DFT results

* cubic Nb6NiIr [Pm-3]: DFT-r2SCAN mean Bader atomic volume of niobium 15.6 Å^3, mean Bader atomic volume of nickel 16.7 Å^3, mean Bader atomic volume of iridium 23.3 Å^3
* Fe2RhSe4 [C2/m]: r²SCAN+rVV10 Drude plasma energy ħΩ_p 1.50 eV, Fermi velocity vF (rms) 2.04 ×10⁵ m/s, ρλ 48.7 ×10⁻¹⁶ Ω m², lowest plasma frequency ωp 1.19 eV, maximum plasma frequency 1.66 eV, product of resistivity and electron mean free path along the most favourable axis 38.2 ×10⁻¹⁶ Ω m²
* orthorhombic YMgAl3 [Cmcm]: DFT-r2SCAN electronic DOS at the Fermi energy 0.28 per eV per atom
* orthorhombic K2PtTeSe [Imm2]: r²SCAN+rVV10 3p orbital population per K atom (occupied states) 6.0, barycentre of the filled part of the K 3p band referenced to the valence band edge Ev -14.18 eV, 5d orbital population per Pt atom (occupied states) 9.0, barycentre of the filled part of the Pt 5d band referenced to the valence band edge Ev -2.47 eV, 5s orbital population per Te atom (occupied states) 1.8, barycentre of the filled part of the Te 5s band referenced to the valence band edge Ev -10.99 eV